Q: What does r2SCAN give for PbCaNa2F6 [R3]?
A: The electron mass (in the ab plane) is 1.2 m_e and the electron mass (along c) is 0.74 m_e.

Task: estimate the r2SCAN result for Bi5Gd9O5 [P4/n].
Answer: volume 24.2 Å³ per atom

Task: estimate the r2SCAN+U result for Ti2Ba2F11 [P3221].
Answer: mean Bader basin volume (Ba) 23.9 Å³, mean Bader basin volume (Ti) 7.3 Å³ and mean Bader basin volume (F) 14.4 Å³

Q: What does r2SCAN+U give for Ti3O4 [Fmm2]?
A: The shear modulus is 110 GPa, the Young's modulus is 277 GPa, the Poisson ratio is 0.26, the density is 4.70 g/cm³, the hydrostatic bulk modulus is 191 GPa and the universal anisotropy index is 1.2.

Task: estimate the r2SCAN+rVV10 result for GdTl2P2S7 [C2/m].
Answer: effective density of valence states at 300 K 6e+19 per cm³, distance to the next valence band of its spin 0.01 eV and distance to the valence top of the other spin 0.05 eV

Task: estimate the r2SCAN result for BiRh3Mg2 [P-3m1].
Answer: nearest neighbours (Mg–Rh) 2.66 Å and nearest neighbours (Rh–Bi) 2.75 Å

Q: What does r2SCAN give for Li3LaCe2S6 [C2/m]?
A: The mean electron mass is 0.84 electron masses.

Task: estimate the r2SCAN result for Zn4Au4Ag [I4/m].
Answer: states at the Fermi level 0.26 per eV per atom